We ran r²SCAN+rVV10 on Ag₂InSbO₆ (Pn-3) and found that its mean atomic volume is 12.0 Å3/atom.
We ran r²SCAN+U on BeMnCrO₄ (P2₁/c) and found that its mean atomic volume is 9.3 Å3/atom.
When K₂Nb₃SbO₁₁ (P1) is calculated with r2SCAN, the mean atomic volume is 12.5 Å3/atom.
We ran r2SCAN on CuIn₃Si₂ (Pmc2₁) (no spin) and found that its mean atomic volume is 22.1 Å3/atom.
We ran r2SCAN on Sr2Ca2MnTiGe2O12 (P1) and found that its mean atomic volume is 10.9 Å3/atom.
When FeSi₃P₅ (P1) is calculated with r²SCAN+rVV10, the mean atomic volume is 15.8 Å3/atom.
We ran r2SCAN on RhBF6 (P-1) and found that its mean atomic volume is 13.0 Å3/atom.
When CaSn₂Se₄F₂ (P-3m1) is calculated with r2SCAN, the mean atomic volume is 23.6 Å3/atom.